Simulation summary

GaNaSi (space group #194) by mBEEF -> electron effective mass 0.43 m_e